First-principles data

[RPBE] Ni4TiSnO8 (space group F-43m, no. 216) (remark: not the ground state): total magnetic moment per atom = 0.57 μ_B/atom
[r2SCAN meta-GGA] PdFe3 (space group C2/m, no. 12) (remark: not the ground state): total magnetic moment per atom = 0.00 μ_B/atom
[HSE06 hybrid DFT] Hf2ZrVO8 (space group Cmmm, no. 65), -3.6% biaxial strain in the (001) plane, other dimensions held: total magnetic moment per atom = 0.08 μ_B/atom
[vdW-DF2] MnFeCoNi (space group Pmm2, no. 25): total magnetic moment per atom = 0.00 μ_B/atom [measured: MnFeCoNi (fcc, Fm-3m): saturation moment per atom 0.19 μB (as-cast, not at 0 K)]